r2SCAN predicts that AlPdNiMg (space group I4/mmm) has a DOS near EF (about ±0.4 eV) of 0.422 states/eV per atom, an ω_max(Γ) of the simulation cell of 334.6 cm^-1 and an alloy formation enthalpy from the P4/mmm parent compounds MgNi2Al and MgPd2Al of 25.95 meV per atom.
r2SCAN+rVV10 predicts that CrFePt2Pd2Cu2 (space group C222) (remark: not the ground state) has a DOS near EF (about ±0.4 eV) of 0.581 states/eV per atom, a spin polarization around the Fermi energy of 19.34 % and a largest local magnetic moment (spin contribution) of 3.487 μ_B.
AM05 gives Pd4PtNiMg6 (space group I4/mmm) (-0.8% uniaxial strain parallel to [001]) a DOS near EF (about ±0.4 eV) of 0.323 states/eV per atom.
PBEsol predicts that Ir3Cr (space group R-3m) has a DOS near EF (about ±0.4 eV) of 0.749 states/eV per atom, a spin polarization around the Fermi energy of 35.37 % and an ω_max(Γ) of the simulation cell of 245.2 cm^-1.